Simulation summary

rhombohedral SnInAlSrO₆ (R3) (+1% biaxial strain in the (11-20) plane) was studied in RS-DDH, where its theoretical smallest direct gap equals 5.741 eV.
Within DFT-PBEsol, Cu3TaS4 (P-43m) is found to have a theoretical smallest direct gap of 0.972 eV.